Simulation summary

tetragonal Cd1 Pb1 S1 Te1 in P4/mmm (at 0.5 GPa) was studied in DFT (PBE), where its change in volume equals -1.079 %.